We ran MACE-MPA-0 (machine-learned potential) on orthorhombic Sr<sub>3</sub>GeO (Imma, #74) and found that its bulk modulus B is 48 GPa.
When the tetragonal Hf<sub>5</sub>MnFe<sub>4</sub> (1 1 0) surface (P4/mmm, #123) (8.8 Å film) is calculated with PBEsol, the specific surface energy is 2.47 J/m^2.